Calculated properties

compound & space group & system & functional & remark & result \\
\hline
ZnTe & P6422 & biaxial ε_∥ = -3%, (10-10) plane & bond-order (force field) & - & E_strain 15.38 meV per atom; avg. in-plane stress (+ = tension) -3.441 GPa \\
LaIrAs & I41md & -1.5% [100] uniaxial strain & DFT-r2SCAN & - & E_strain 1.149 meV per atom; uniaxial stress (tension positive) -1.202 GPa \\
InSiTe3 & P-31m & -0.5% biaxial strain in the (0001) plane & vdW-DF2 & - & E_strain 0.403 meV per atom; avg. in-plane stress (+ = tension) -0.353 GPa \\
Cr3C2 & Cmcm & biaxial ε_∥ = +3%, (001) plane & PET-MAD-S 1.6 (machine-learned potential) & - & E_strain 23.53 meV per atom; avg. in-plane stress (+ = tension) 13.84 GPa \\
ordered WS1.5Se0.5 & R3m & (0001) biaxial strain, ε_∥ = -3.6%, ε_⊥ = 0 & PET-MAD-S 1.6+D3(BJ) (machine-learned potential) & - & E_strain 46.60 meV per atom; avg. in-plane stress (+ = tension) -11.70 GPa \\
WAlO4 & C2/m & biaxial ε_∥ = +3%, (100) plane & PET-MAD-S 1.6+D3(BJ) (machine-learned potential) & - & E_strain 23.02 meV per atom; avg. in-plane stress (+ = tension) 12.18 GPa \\
Hf2FePtSb2 & I-42d & biaxial ε_∥ = -2.4%, (001) plane & MACE-MPA-0 (machine-learned potential) & - & E_strain 15.96 meV per atom; avg. in-plane stress (+ = tension) -5.464 GPa \\
ordered Hf0.25Ti0.75Si & Pmmm & -3% [100] uniaxial strain & PET-MAD-S 1.6 (machine-learned potential) & - & E_strain 7.826 meV per atom; uniaxial stress (tension positive) -5.698 GPa \\
beta-AgAlO2 & - & (001) biaxial strain, ε_∥ = +1%, ε_⊥ = 0 & PET-MAD-S 1.6+D3(BJ) (machine-learned potential) & - & E_strain 2.040 meV per atom; avg. in-plane stress (+ = tension) 2.541 GPa \\
In4Al2P3Sb2As & R3 & -1.5% biaxial strain in the (10-10) plane & PET-OMat-S+D3(BJ) (machine-learned potential) & - & E_strain 3.829 meV per atom; avg. in-plane stress (+ = tension) -1.512 GPa \\
Sn5Pb3Si2 & Imm2 & biaxial ε_∥ = -3%, (010) plane & SevenNet-0 (machine-learned potential) & doubtful: it relaxed to a cell whose proportions differ from the given one's by over 8% & E_strain 8.233 meV per atom; avg. in-plane stress (+ = tension) -1.208 GPa \\
YRu3AlSn & P63/mmc & biaxial ε_∥ = +1.2%, (0001) plane & MACE-MPA-0 (machine-learned potential) & - & E_strain 2.556 meV per atom; avg. in-plane stress (+ = tension) 1.818 GPa \\
Bi3SbV4O16 & P2 & +0.8% biaxial strain in the (100) plane & PET-OMat-S (machine-learned potential) & - & E_strain 0.586 meV per atom; avg. in-plane stress (+ = tension) 0.823 GPa \\
CrSi & P21/c & -3% [100] uniaxial strain, lateral dimensions fixed & MACE-MPA-0 (machine-learned potential) & - & E_strain 10.64 meV per atom; uniaxial stress (tension positive) -9.630 GPa \\
baddeleyite-type ScOF & - & biaxial ε_∥ = -1%, (001) plane & DFT-PBEsol & - & E_strain 2.237 meV per atom; avg. in-plane stress (+ = tension) -3.099 GPa \\
chalcopyrite CuBSe2 & - & biaxial ε_∥ = -4.5%, (001) plane & vdW-DF-cx & - & E_strain 34.40 meV per atom; avg. in-plane stress (+ = tension) -7.575 GPa \\
Co2C & Pnnm & -2.25% uniaxial strain along [100], other dimensions held & DFT-PBEsol & - & E_strain 5.529 meV per atom; uniaxial stress (tension positive) -9.223 GPa \\
15R-ZnS & - & shear strain of +0.75% between the [1-100] and [11-20] directions & Stillinger-Weber (force field) & - & E_strain 0.079 meV per atom; shear stress τ 0.173 GPa \\
Sr3GeO & Pnma & -1.2% uniaxial strain along [010] & PET-OMat-S+D3(BJ) (machine-learned potential) & - & E_strain 0.767 meV per atom; uniaxial stress (tension positive) -0.880 GPa \\
GeSi5 & C222 & (001) biaxial strain, ε_∥ = +3%, ε_⊥ = 0 & SG4 & - & E_strain 22.67 meV per atom; avg. in-plane stress (+ = tension) 5.658 GPa \\
Co4Ga & I4/m & (001) biaxial strain, ε_∥ = -3.6%, ε_⊥ = 0 & DFT (LDA) & - & E_strain 47.86 meV per atom; avg. in-plane stress (+ = tension) -22.51 GPa \\
LaTaN2O & Fmmm & (001) biaxial strain, ε_∥ = +1.5%, ε_⊥ = 0 & PET-MAD-S 1.6+D3(BJ) (machine-learned potential) & - & E_strain 8.033 meV per atom; avg. in-plane stress (+ = tension) 6.335 GPa \\
ordered Ba0.5Ca0.5TiO3 & Pmm2 & biaxial ε_∥ = +1.2%, (100) plane & DFT-r2SCAN & - & E_strain 2.071 meV per atom; avg. in-plane stress (+ = tension) 2.213 GPa \\
SrAl2O4 & P21 & -1.5% biaxial strain in the (100) plane & DFT-r2SCAN & - & E_strain 2.927 meV per atom; avg. in-plane stress (+ = tension) -2.077 GPa \\
Ca3Ga2O6 & I4/mmm & +1% uniaxial strain along [100] & PET-OMat-S (machine-learned potential) & - & E_strain 0.127 meV per atom; uniaxial stress (tension positive) 0.349 GPa \\
PdTe5 & C2/m & +2% biaxial strain in the (001) plane & PET-OMat-S (machine-learned potential) & - & E_strain 2.754 meV per atom; avg. in-plane stress (+ = tension) 0.662 GPa \\
γ-ZrH & - & biaxial ε_∥ = +0.8%, (001) plane & DFT (LDA) & - & E_strain 0.502 meV per atom; avg. in-plane stress (+ = tension) 1.062 GPa \\
PbSnO3 & I4/mcm & biaxial ε_∥ = -1.5%, (001) plane & DFT-PBEsol & - & E_strain 5.076 meV per atom; avg. in-plane stress (+ = tension) -3.933 GPa \\
Na2Al2As3 & P21/c & (010) biaxial strain, ε_∥ = +2.4%, ε_⊥ = 0 & DFT-r2SCAN & - & E_strain 6.679 meV per atom; avg. in-plane stress (+ = tension) 1.810 GPa \\
TiMo4Al & C2/m & +1.5% [001] uniaxial strain & PET-OMat-S (machine-learned potential) & - & E_strain 2.436 meV per atom; uniaxial stress (tension positive) 3.287 GPa \\
VNbWRu3 & P4mm & biaxial ε_∥ = -1.6%, (001) plane & PET-MAD-S 1.6 (machine-learned potential) & - & E_strain 8.841 meV per atom; avg. in-plane stress (+ = tension) -5.981 GPa \\
magnetite (Fe3O4) & Fd-3m & +1% [110] uniaxial strain & MACE-MPA-0 (machine-learned potential) & - & E_strain -5.348 meV per atom; uniaxial stress (tension positive) 0.675 GPa \\